Simulation summary

compound	space group	case	expt.	functional	remark	result
(101̄0) Y₃PtAl₃Si₂ surface	P6̄2m	11.8 Å thick	-	LDA	-	work function 3.2 eV
Hf₄O	Pm3̄m	neutral O self-interstitial, 40-atom simulation cell, Hf-rich chemical potentials	-	vdW-DF3-opt1	doubtful: it includes the strain energy of another functional's geometry	E_f 0.4 eV
MnNi₂Al₃	-	slab cut parallel to the (110) plane, around 8 angstroms thick, outermost aluminum swapped out for gallium	-	r²SCAN	-	magnetic moment 0.5 Bohr magnetons per atom
C2N2H5Cl	Cmc21	sheet, 1 layer	-	HISS	-	calculated direct band gap 7.304 eV
BiIn₂SbTe₆	-	neutral In-on-Te antisite defect (site 4 of 6) in a sheet, relative to the pure elements, supercell of 20 atoms	-	PET-OMat-S (machine-learned potential)	-	E_f 1.3 eV
Hf4Co7Ge6	Im-3m	W substituting for Hf, 1 in 8	-	HSE06	doubtful: the cell isn't fully relaxed	energy of substitution -3.2 eV
(110) Sc₅Co₄Cu surface	P4/mmm	8.7 Å thick	-	HISS	-	work function 3.5 eV
(100) AgCd₂GaO₄ surface	I4̄2m	12.8 Å thick	-	r2SCAN+D3(BJ)	-	calculated direct band gap 0.517 eV
Ca₃Pd₂Sn₃	C2/m	-	-	PET-OMAD-S (machine-learned potential)	-	G_Hill 27.28 GPa; VRH Young's modulus 69.50 GPa; ν_VRH 0.274; isotropic aggregate VP 3.847 km/s; polycrystalline transverse sound velocity 2.148 km/s; θD from the mean sound velocity 246.2 K
(010) R-diniobium pentoxide surface	C2/m	9.6 Å thick	Nb2O5 (phase not stated): electron affinity = 4.25 eV (from conduction band minimum versus vacuum)	BLYP	-	E_vac − E_CBM 3.9 eV
PtN₂ (platinum dinitride)	Pa3̄	(001) slab, 4.8 Å thick	-	r²SCAN	doubtful: the cell's symmetry or starting geometry may have kept it from a lower structure	E_vac − E_CBM 4.8 eV
(110) CuPtSb surface	F4̄3m	12.9 Å thick	-	MGGAC	-	work function 4.9 eV
PtAg3	-	(010) film, about 8 Å thick ({110} on the underlying cubic axes), with Cd for the outermost Ag	-	HISS	-	calculated bandgap 0.0 eV
(010) Sr₂Ag₂ZrS₅ surface	C2/m	7.7 Å thick	-	r²SCAN	-	E_vac − E_CBM 3.4 eV
(112̄0) Ni₂AuSn₄ surface	R3̄m	8.4 Å thick	-	PBEsol	-	work function 4.6 eV
(110) TaPd surface	P4/mmm	7.9 Å thick	-	LDA	doubtful: it includes the strain energy of another functional's geometry	surface formation energy 2.8 J/m2